Computed values

SrV2MoO8 (C2/m) (-2.25% biaxial strain in the (010) plane) was studied in r²SCAN, where its longest Mo–neighbour distance in the first coordination sphere equals 1.982 Å and its strain along the (010) plane normal equals 2.355 %.
MnP-type MoAs was studied in r²SCAN, where its longest Mo–neighbour distance in the first coordination sphere equals 2.685 Å.
monoclinic V2MoO8 (C2/m) (pressure: 6 GPa) was studied in r²SCAN, where its longest Mo–neighbour distance in the first coordination sphere equals 1.901 Å and its volume strain ε_V equals -3.231 %.
Within r²SCAN, orthorhombic MoWCo4Ni2 (Cmmm) (under biaxial strain of +1.2% in the (010) plane) is found to have a longest Mo–neighbour distance in the first coordination sphere of 2.582 Å and a strain along the (010) plane normal of -1.382 %.
orthorhombic Mg3MoN4 (Pmn2_1) (under biaxial strain of +1.5% in the (010) plane) was studied in HSE, where its longest Mo–neighbour distance in the first coordination sphere equals 1.863 Å and its strain along the (010) plane normal equals -1.279 %.
Within r²SCAN, orthorhombic MoIr2Co (Ama2) is found to have a longest Mo–neighbour distance in the first coordination sphere of 2.775 Å.
Within r²SCAN, MoRu6 (C2/m) (-1.6% biaxial strain in the (001) plane) is found to have a longest Mo–neighbour distance in the first coordination sphere of 2.734 Å and a strain along the (001) plane normal of 1.458 %.
orthorhombic MoFe2B4 (Immm) was studied in r²SCAN, where its longest Mo–neighbour distance in the first coordination sphere equals 2.444 Å.